DFT results

formula, space group, method, compression modulus [GPa]
InGaSn2, P4/mmm, r2SCAN, 48
MgFeO3, R-3, r2SCAN+U, 166